[DFT (r2SCAN)] Ca3Au3Ga8 in C2/m: dNN(Au–Ga) = 2.59 Å, NN Ga–Ga separation = 2.63 Å, dNN(Ca–Ga) = 3.07 Å, dNN(Ca–Au) = 3.16 Å